{"compound": "Bi4Si3O12", "space_group": "I-43d", "system": "Cd substituting for Bi, 1 in 8", "method": "MACE-MPA-0 (machine-learned potential)", "substitution energy [eV]": 2.1}
{"compound": "SrPdSb", "space_group": "P63/mmc", "system": "(11-20) surface, 9.0 Å film", "method": "HSE06", "calculated band gap [eV]": 0.0}
{"compound": "In4Al2P3SbAs2", "space_group": "R3", "method": "MS0", "electron effective mass [m_e]": 0.11}
{"compound": "Bi₂Te", "space_group": "P3̄m1, #164", "system": "tin substituting for bismuth (site 2 of 3), site fraction 1/24", "method": "rVV10", "calculated gap between filled and empty levels [eV]": 0.000}
{"compound": "(010)-oriented HfSc₅Zn₆ surface", "space_group": "Cmmm, #65", "system": "20.9 Å slab", "method": "r2SCAN", "surface energy [J/m2]": 1.5}
{"compound": "Au₄InSn₂", "space_group": "Pbam, #55", "system": "silver substituting for gold (next to 2 Au, 2 In and 3 Sn), site fraction 1/16", "method": "r2SCAN+D3(BJ)", "substitution energy [eV]": 0.5}
{"compound": "Mg₅Zn", "space_group": "P6̄m2, #187", "method": "LDA", "density of states within about 0.2 eV of the Fermi level [states/eV per atom]": 0.396}
{"compound": "α-TeO2", "space_group": "P41212", "system": "Zr substituting for Te, 1 in 8", "method": "HSE06", "calculated widest gap near the Fermi level [eV]": 3.918, "calculated gap between filled and empty levels [eV]": 3.918, "experimental value": "undoped TeO2 (P41212): optical gap 3.5 eV"}